Simulation summary

r2SCAN+rVV10 run on fluorinated monoclinic HfO2(-111) surface (18.3 F/nm²), surface O atom (bonded to 3 Hf; 3.3 Å below the adsorbate-free surface's top heavy atom; one of 3 alike) beside intact adsorbed ZrCp(NMe2)3, adsorbed at a surface density of 0.76 × 10¹⁴ per cm² (remark: the surface is metastable, as it has a lower form; partly dissociated, with a bond stretched by over 18%; a bond of the surface opens) finished: shortest O-Hf bond distance = 2.03 Å, longest O–Hf bond length = 2.15 Å